Cd$_3$MgTe$_4$ (Amm2, #38), Bi dopant on a Te site by the study of a defect (r²SCAN+rVV10, against HSE06's band edges, with one trapped carrier's self-interaction removed) -> defect's formation energy in mid-gap, under the growth that favours it 0.97 eV
CuScSe2 (C2/m) by DFT-r2SCAN -> net magnetic moment 0.00 μB/atom
lithium niobate-type TiMgO$_3$ by DFT-r2SCAN -> density 3.92 g/cm³, energy above competing phases 21 meV/atom, cohesive energy 6.20 eV/atom; vs experiment: TiMgO3 (hexagonal, R-3): density = 3.85 g/cm³ (298 K)
Al$_3$AgAs$_2$Se$_2$ (P$\bar{4}$m2, #115) by DFT-r2SCAN -> electronic permittivity by r2SCAN 7.04
Bi$_2$RhY$_6$ (P$\bar{6}$2m, #189), no spin by DFT-r2SCAN -> volume 28.3 Å³/atom
hcp Sc (10$\bar{1}$2) by r²SCAN+rVV10 -> surface energy 1.44 J/m2
PbHg$_7$Mg$_8$Si$_{16}$As$_{32}$ (I$\bar{4}$, #82) by HSEsol -> volume 23.3 Å³/atom
PbCuHo (P6$_3$/mmc, #194) by DFT-r2SCAN -> formation energy -0.43 eV/atom